First-principles data

## hafnium platinum arsenide (Hf₃Pt₃As₄) (I-43d)
DFT-r2SCAN results
volume: 18.3 A^3/atom

## Sr₂HgSbAs (Cmc2₁)
r²SCAN+rVV10 results
volume: 30.7 A^3/atom